First-principles data

pristine (111) facet of Al, ordered monolayer of the carboxylic acid C12H22O2 (R-COOH → RCOO* + ½ H2, R = undec-10-enyl), molecular coverage 4.15 nm⁻², 2 per periodic cell | rev-vdW-DF2 (remark: this kind of calculation missed its lab check) | monolayer thickness (from the uncoated surface's top atom to the molecules', not counting H): 12.9 Å
adsorbate-free rutile-type TiO2(110), ordered monolayer of the thiol C11H24S (R-SH → RS* + H*, R = undecyl, H* on a surface anion), molecular coverage 3.49 nm⁻², 2 per periodic cell | rev-vdW-DF2 (remark: this kind of calculation missed its lab check; sensitive to the slab's thickness; protons moved, so the layer isn't quite the equation's product) | monolayer thickness (from the uncoated surface's top atom to the molecules', not counting H): 9.2 Å